Crystal; Space group; Method; Result
tetragonal TaNi15Zn4; P4/mmm; DFT (r2SCAN); electronic DOS at the Fermi energy 0.55 per eV per atom
HgZnO2; R-3m; r2SCAN shifted to the HSE06 gap; "refractive index extrapolated to infinite wavelength 2.35; high-frequency dielectric constant 5.54; real part of the complex refractive index at 589 nm 2.48; long-wavelength birefringence 0.386; birefringence at 589 nm 0.430; threshold energy for direct absorption of 1 per micrometer 2.97 eV"
tetragonal MgHf2Zn3; P4/mmm; DFT (r2SCAN); "unscreened Drude plasma energy 4.62 eV; smallest principal Drude plasma energy ħω_p 3.85 eV; lowest volume plasmon energy Ep 14.46 eV; plasmonic figure of merit −ε′/ε″ at 633 nm 0.05; solar energy absorption of an opaque layer 40 %; T_lum (film thickness 10 nm) 26 %"
tetragonal K2MgH4; I4/mmm; DFT (r2SCAN); "conduction-band density-of-states effective mass 1.2 m₀; CB effective density of states at room temperature 3.3e+19 cm^-3; ΔE to next CB 1.38 eV; hole effective mass mh* 1.5 m₀; DOS effective mass m*_DOS (holes) 4.2 m₀; valence band effective density of states Nv at room temperature 2.1e+20 cm^-3"